RPBE//rev-vdW-DF2 run on the reaction SiHCl3* → SiCl3* + H* on Si-terminated tetragonal MoSi2(112) precovered with 8.1 Cl per nm², 1.24 nm² cell (remark: the layer has a lower arrangement that the search missed; the surface itself rearranges; the layer rearranges into a higher form than its reference, and a lower one may exist; may include a further rebuilding of the surface) finished: TS energy vs. gas-phase reactant = 3.63 eV